Simulation summary

According to WC, HfZrSe4 (space group Cmmm) (remark: doubtful: it includes the strain energy of another functional's geometry) has a ΔH_f of -1.19 eV per atom.